Simulation summary

trigonal RuIr (#164), biaxially strained by -3% in the (0001) plane | vdW-DF (remark: doubtful: the average over energy may be far from the value at the Fermi level itself, and can even change the other way) | density of states within about 0.2 eV of the Fermi level: 0.984 states/eV per atom
orthorhombic NbW₅Mo (#42), biaxially strained by +0.75% in the (001) plane | GGA-PBEsol | density of states within about 0.2 eV of the Fermi level: 0.428 states/eV per atom | energy relative to the unstrained cell: 2.743 meV/atom | mean in-plane stress, positive in tension: 3.648 GPa
orthorhombic CrOs₃Al₂ (#65) | SOGGA11 (remark: doubtful) | volume: 13.6 Å³/atom
cubic BaMoO₃ | WC | volume: 13.0 Å³/atom
MnAu2In (Pmmm) | r²SCAN | density of states within about 0.4 eV of the Fermi level: 0.362 states/eV per atom | largest spin moment on one atom: 4.352 μB | orbital moment of the most magnetic element: -0.010 μB
tetragonal MnReIr₈ (#83), up-up-down spin configuration | AM05 | magnetic moment: 0.07 μB/atom
CaYB2S6 (R-3), at 0.5 GPa | GGA-PBEsol | density of states within about 0.2 eV of the Fermi level: 0.682 states/eV per atom
trigonal ZrTaSe₂Te₂ (#164), 2 GPa | DFT-LDA | density of states within about 0.2 eV of the Fermi level: 0.488 states/eV per atom